Simulation summary

Calculations on the reaction O-H* + Ir(acac)3 → O-Ir(acac)2* + Hacac (Ir(acac)3 = tris(acetylacetonato)iridium) at a full inhibitor layer of (dimethylamino)trimethylsilane (bound by SiMe3(NMe2) + H* → SiC3H9* + C2H7N; 0.7 per nm²) on methylated a-SiO2 (SiOCH model) with 2.8 Si-CH3 and 1.4 OH per nm² (surface cell area 1.45 nm²) with r²SCAN+rVV10 (remark: not checked against measurements; crowded by its periodic images; one patch of a glass that a learned potential made; the slab may have a lower form) yield an activation barrier from the adsorbed state of 2.44 eV. With HSE06-D3(BJ)//r²SCAN+rVV10, we obtain for the etch step (*Si)2(*SiF)SiF + H2O(g) + H2O(g) → (*Si)2(*SiF)Si(OH) + HF(g) + H2O(g) (H2O replacing F, with a second H2O as the proton's relay) on Si(100)-(2×1):F with one F per dimer atom (cell area 1.18 nm²) (remark: r2SCAN+rVV10 missed its lab check on barriers; the saddle covers only part of the step) an activation energy from the adsorbed state of 0.42 eV, an E(TS) − E(separated reactants) of -0.59 eV, a reverse barrier from the adsorbed products of 0.19 eV and an effective activation energy Ea,eff (largest rise from any state to any subsequent state, desorption included) of 1.25 eV.